We ran r2SCAN on Dy3GaSe2 (Immm) and found that its E_f is -1.65 eV atom⁻¹.
When EuMn2B6 (Immm) is calculated with r2SCAN, the E_f is -0.50 eV atom⁻¹.
We ran r2SCAN on Ho2GeSi (Amm2) and found that its E_f is -0.93 eV atom⁻¹.
When KLa2NbO6 (C2/m) is calculated with r2SCAN, the E_f is -3.29 eV atom⁻¹.
When Bi2TiO5 (Cmc2_1) is calculated with PBEsol, the E_f is -1.97 eV atom⁻¹.
We ran r2SCAN on Ba2SrAl3N5 (P-1) (NSP calculation) and found that its E_f is -1.24 eV atom⁻¹.
We ran r2SCAN on Mg4GeSi (R-3m) and found that its E_f is -0.28 eV atom⁻¹.
We ran r2SCAN on Gd2TeO6 (P2_12_12_1) and found that its E_f is -2.72 eV atom⁻¹.
We ran r2SCAN+rVV10 on KCaAsO4 (R-3) and found that its E_f is -2.29 eV atom⁻¹.
When Er2Cu3In5 (Cmc2_1) is calculated with r2SCAN, the E_f is -0.36 eV atom⁻¹.
When Pb15Zr16MoO48 (P1) is calculated with r2SCAN, the E_f is -2.68 eV atom⁻¹.
When NiAsSe (P2_13) is calculated with r2SCAN, the E_f is -0.31 eV atom⁻¹.